First-principles data

According to HSE06 hybrid DFT, substitutional manganese on the gallium site paired with a vacant gallium site in wurtzite gallium mononitride (charge +2, spin 5/2, about Cs symmetry, nucleus: Ga with 4 N at 1.93 to 1.94 Å, 5.57 Å from the atom with the most spin, mean of 2 alike) (remark: a state with opposed spins is lower; the ground state is unsure; the isotropic part lacks core polarization) has a principal ⁶⁹Ga hyperfine value (smallest in size) of -20.7 MHz, a principal ⁶⁹Ga hyperfine value (middle in size) of -20.9 MHz and a principal ⁶⁹Ga hyperfine value (largest in size) of -21.5 MHz.